When K2Co3O4 (C2/c, #15) is calculated with r2SCAN, the largest single-site spin moment (m_max) is 2.540 Bohr magnetons. When a sheet of MgSn2O3 is calculated with r2SCAN, the electron affinity is 2.50 eV. When KNaSbNbO6 (F-43m) (+3% biaxial strain in the (110) plane, other dimensions held) is calculated with mBJ (remark: doubtful), the electron effective mass is 0.33 mₑ. We ran PBE+D3(BJ) on ReSSe (P-6m2, #187) (on the lattice of WSSe) and found that its net spin moment is 0.06 Bohr magnetons per atom. When wurtzite CuCl (P63mc, #186) is calculated with PBE, the Voigt–Reuss–Hill shear modulus is 10.59 GPa, the polycrystalline Young's modulus (Hill) is 29.60 GPa, the elastic constant C11 is 60.26 GPa, the elastic constant C12 is 42.03 GPa and the elastic constant C13 is 38.61 GPa. In the lab, CuCl (F-43m) shows a shear modulus of 8.9 GPa and a Young's modulus of 24.8 GPa. When TaW3CN3 (P3m1, #156) is calculated with PET-OMat-S (machine-learned potential), the bulk modulus is 347 GPa. When In5PAs2Sb2 (R3m, #160) (+2% biaxial strain in the (0001) plane, other dimensions held) is calculated with PBE, the strain-induced change in total energy is 7.880 meV atom⁻¹ and the average in-plane stress (tensile positive) is 1.915 GPa. When rock-salt LaAs (Fm-3m) (+1.5% uniaxial strain along [110]) is calculated with optB88-vdW (remark: without LO-TO splitting), the highest Γ-point phonon frequency is 133 cm^-1. We ran MACE-MPA-0 (machine-learned potential) on VWN2 (Imm2, #44) (+0.8% uniaxial strain along [001]) and found that its V/N is 9.4 A^3/atom. We ran PBEsol on MnFeAs (P4/nmm, #129) (+1.5% biaxial strain in the (001) plane) and found that its cell parameter a is 3.712 Å, its length of lattice vector c is 5.711 Å, its density ρ is 7.838 g cm⁻³, its average nearest-neighbor distance is 2.374 Å, its shortest bond length from Fe to its first coordination sphere is 2.344 Å and its longest Fe bond length in the first coordination shell is 2.625 Å. Experimentally, unstrained MnFeAs (Cu2Sb type, P4/nmm) has a = 3.735, c = 6.035 Å. When a sheet of HfSSe is calculated with r2SCAN (remark: doubtful), the electron affinity is 4.92 eV. When HfZrN (Pmn21, #31) is calculated with PET-OMAD-S (machine-learned potential), the formation energy from the elements is -1.42 eV atom⁻¹.